## reaction AlH(hfac)* → Al(hfac)* + H* on Rh(111), hfac: hexafluoroacetylacetonate
rev-vdW-DF2 results
remark: this method puts whole depositions too far uphill
reaction energy relative to isolated adsorbed species, without coadsorbate interactions: -0.02 eV

## a-SiO2 slab with 4.1 surface OH per nm², reaction [C4H10O3P]* + Ru(chd)(CO)3 → [C4H10O3P]Ru(chd)(CO)2* + CO (Ru(chd)(CO)3 = tricarbonyl(1,3-cyclohexadiene)ruthenium) at a full inhibitor layer of butylphosphonic acid (bound by BuPO3H2 + OH* → PC4H10O3* + H2O; 3.4 per nm²), supercell area of 1.45 nm²
ωB97M-V//r2SCAN+rVV10 results
remark: not checked against measurements; one patch of a glass that a learned potential made; the slab has a lower form
reaction energy from the separated reactants to the adsorbed products: 0.33 eV
reaction energy between isolated reactants and isolated products: 0.55 eV

## reaction of adsorbed Cp with adsorbed atomic O to form adsorbed cyclo[CCHCHCHCH] and adsorbed OH on Ir(111)
RPBE//rev-vdW-DF2 results
remark: not checked against measurements
reaction energy relative to isolated adsorbed species, without coadsorbate interactions: 0.88 eV

## CH3CH2CH2CH* → CH3CH2CH2C* + H* on the Si-terminated CoSi2(111) surface
r2SCAN+rVV10//rev-vdW-DF2 results
remark: not checked against measurements
reaction energy relative to isolated adsorbed species, without coadsorbate interactions: 0.60 eV